First-principles data

Formula	Symmetry	System	Functional	Result
ordered Ga0.5Al0.5N	P3m1	at p = 6 GPa	HSE06@PBE	calculated min. direct gap 4.469 eV
MgAg2Te2	P-3m1	-	AM05	volume 24.9 Å³ per atom